Computed values

HSE06 (relaxed in HSE06) gives interstitial O in amorphous In-Ga-Zn oxide (In:Ga:Zn = 2:1:1) (at a site where it rests at charge 0 as a peroxide ion, with O bonded to Ga at 2.05 Å, In at 2.49 Å, In at 2.60 Å, and O bonded to In at 2.15 Å, In at 2.21 Å) (remark: a learned potential made the glass; not checked against measurements, and a related check on crystals missed; the RPA puts such levels lower in energy; one site in one model; includes a lasting rearrangement of the glass) a transition level below conduction band (0/-2) of 0.80 eV.
HSE06 (relaxed in HSE06) gives interstitial O in a non-crystalline In-Ga-Zn mixed oxide (In:Ga:Zn = 2:1:2 by moles of metal) (site with a peroxide configuration at q = 0, O–Zn and O–In bonds of 2.00 and 2.14 Å on one O and 1.93 and 2.27 Å on the other, respectively) (remark: a learned potential made the glass; not checked against measurements, and a related check on crystals missed; one site in one model) a transition level below conduction band (0/-1) of -0.07 eV, a transition level below conduction band (-1/-2) of 0.82 eV, a transition level above valence band (0/-2) of 1.99 eV, a transition level above valence band (0/-1) of 2.43 eV and a transition level above valence band (-1/-2) of 1.54 eV.
DFT (r2SCAN) predicts that interstitial O2 in a-InGaZnO with In:Ga:Zn = 1:1:2 (void-adjacent site where it sits as triplet O2 in charge state 0, neither O bonded to a metal) (remark: a learned potential made the glass; not checked against measurements, and a related check on crystals missed; one site in one model) has a transition level below conduction band (0/-2) of 0.17 eV, a transition level below conduction band (0/-1) of 0.34 eV and a transition level below conduction band (-1/-2) of -0.01 eV.
HSE06 (relaxed in HSE06) gives F on O's site in amorphous In-Ga oxide (In:Ga = 1:1) (at an O site originally bonded to Ga at 1.82 Å, In at 2.03 Å, Ga at 2.11 Å) (remark: a learned potential made the glass; not checked against measurements; one site in one model; the ion has left its site, so it's more like an interstitial near a neutral vacancy; includes a lasting rearrangement of the glass) a transition level below conduction band (+1/-1) of -0.49 eV.
hybrid DFT (HSE06) gives F on O's site in amorphous In-Ga-Zn oxide (In:Ga:Zn = 1:2:1) (at an O site originally bonded to Ga at 1.95 Å, Ga at 1.98 Å, Zn at 2.03 Å, In at 2.16 Å) (remark: a learned potential made the glass; not checked against measurements; one site in one model; the ion has left its site, so it's more like an interstitial near a neutral vacancy; includes a lasting rearrangement of the glass) a transition level below conduction band (+1/-1) of -0.74 eV.
DFT (r2SCAN) gives a-Ga2O3:O_i (site optimized at q = 0 to a peroxide unit, with Ga neighbors 1.95 and 2.10 Å from one O and 1.93 and 2.01 Å from the other) (remark: a learned potential made the glass; not checked against measurements, and a related check on crystals missed; the RPA puts such levels lower in energy; one site in one model) a transition level below conduction band (0/-2) of 1.37 eV.
hybrid DFT (HSE06) gives Cl_O in low-density a-InGaZnO4 (5.24 g/cm³) (oxygen position formerly bound to one gallium (1.82 Å) and two indium atoms (2.15, 2.19 Å)) (remark: a learned potential made the glass; not checked against measurements; one site in one model; includes a lasting rearrangement of the glass) a transition level below conduction band (+1/-1) of -0.46 eV.
DD-PBE0 predicts that N on O's site in amorphous In-Ga oxide (In:Ga = 3:1) (at an O site originally bonded to In at 2.15 Å, In at 2.16 Å, In at 2.17 Å, In at 2.21 Å) (remark: a learned potential made the glass; not checked against measurements, and a related check on crystals missed; a single hole may be bound too weakly; one site in one model; includes a lasting rearrangement of the glass) has a transition level below conduction band (+1/0) of 1.24 eV and a transition level above valence band (+1/0) of 1.70 eV.